crystal, space group, case, functional, remark, Seebeck coefficient at 600 K and a carrier concentration of 1e+18 cm⁻³ [μV/K], Seebeck coefficient at 600 K and a carrier concentration of 1e+19 cm⁻³ [μV/K], Seebeck coefficient at 600 K and a carrier concentration of 1e+20 cm⁻³ [μV/K], Seebeck coefficient at 600 K and a carrier concentration of 1e+21 cm⁻³ [μV/K]
Re4Si7, Cm, hole-type charge carriers, HSE06 + spin-orbit coupling, -, 98, 269, 148, 40
Re2SbO6, C2/c, mobile electrons, HSE06 + spin-orbit coupling, -, -7, -7, -6, -2
antimony selenide (Sb2Se3), C2/m, hole-type charge carriers, r2SCAN + spin-orbit coupling, "The undoped crystal's own electrons and holes change the coefficient by 10 μV/K or more up to 10¹⁸ per cm³ at 600 K and up to 10¹⁹ at 900 K, and the second set's often at heavier doping and lower temperature too. Those values, of which some even have their sign reversed, hang on the gap, and on giving electrons and holes the same relaxation time. r2SCAN usually makes a gap too narrow. HSE06 gives these bands a gap of 0.75 eV", 458, 441, 259, 114
NbBO4, I41/amd, hole-type charge carriers, r2SCAN + spin-orbit coupling, -, 718, 519, 322, 141
Fe3Al2Si3, P-1, hole-type charge carriers, HSE06 + spin-orbit coupling, -, 591, 394, 205, 66
CuGa3As2Te2, P-4m2, hole-type charge carriers, r2SCAN + spin-orbit coupling, "The undoped crystal's own electrons and holes change the coefficient by 10 μV/K or more up to 10¹⁹ per cm³ at 600 K and up to 10¹⁹ at 900 K, and the second set's often at heavier doping and lower temperature too. Those values, of which some even have their sign reversed, hang on the gap, and on giving electrons and holes the same relaxation time. r2SCAN usually makes a gap too narrow. HSE06 gives these bands a gap of 0.80 eV", 63, 346, 203, 98
InV3O9, C2/c, holes, r2SCAN + spin-orbit coupling, "The holes are so heavy that they may hop rather than move in bands, which the calculation assumes", 806, 608, 409, 213
ZrGeTe3Se, Cmc21, electrons, HSE06 + spin-orbit coupling, -, -594, -398, -210, -60
Ba3(PSe4)(PO4), P-1, electrons, r2SCAN + spin-orbit coupling, -, -590, -392, -199, -30
yttrium phosphate (YPO4), P21/c, hole-type charge carriers, HSE06 + spin-orbit coupling, "The holes are so heavy that they may hop rather than move in bands, which the calculation assumes", 788, 590, 392, 193
Y2HfO5, Cmcm, hole-type charge carriers, r2SCAN + spin-orbit coupling, -, 748, 550, 353, 165
Sn2Se3S, P-1, holes, r2SCAN + spin-orbit coupling, "The undoped crystal's own electrons and holes change the coefficient by 10 μV/K or more up to 10¹⁸ per cm³ at 600 K and up to 10¹⁹ at 900 K, and the second set's often at heavier doping and lower temperature too. Those values, of which some even have their sign reversed, hang on the gap, and on giving electrons and holes the same relaxation time. r2SCAN usually makes a gap too narrow. HSE06 gives these bands a gap of 1.06 eV", 570, 563, 368, 172